First-principles data

According to GFN1-xTB (tight binding), bct elemental tin [I4/mmm] (input symmetry Immm) has a ΔE with respect to the β-tin structure of -488.7 meV/atom.